DFT (PBEsol) run on tetragonal Pd2AuIn (P4/mmm) finished: lattice constant a = 4.106 Å, lattice constant c = 3.853 Å, density = 13.41 g/cm³, mean distance to the nearest neighbour = 2.815 Å
hybrid DFT (HSE06) run on rhombohedral Ga2Al5As2Sb5 (R3m), [0001] axis strained uniaxially by +1.2% finished: calculated smallest direct gap = 0.960 eV, energy relative to the unstrained cell = 1.340 meV/atom, uniaxial stress, positive in tension = 1.310 GPa